Calculated properties

Task: estimate the r2SCAN+U result for La2CoSnO6 [C2/m, #12].
Answer: hole eff. mass (9° from a) 2.2 m₀, effective hole mass parallel to b 2.5 m₀ and hole effective mass mh* at 9° from the (001) normal 3.0 m₀

Q: What does r2SCAN+rVV10 give for C10H12Br4CuN2 [C2/c, #15]?
A: The effective hole mass parallel to b is 1.4 m₀, the hole effective mass along [100] is 5.0 m₀ and the effective mass of holes along c* is 20 m₀.